Computed values

DFT-PBEsol predicts that Tl2MnBr6 (Fm-3m) has a θ_D from elastic constants of 130.4 K.
N12 gives Ni3Se4O10Cl2 (C2/m) (remark: not the ground state) a maximum site-projected spin moment of 1.506 Bohr magnetons.